Calculated properties

Compound	Symmetry	Method	Remark	Result
Lu2S3	R-3c, #167	DFT-PBEsol	-	volume 23 Å^3/atom
ordered GeTe0.5Se0.5	Pmc21, #26	vdW-DF-C09	doubtful: it includes the strain energy of another functional's geometry	E_f -0.2 eV/atom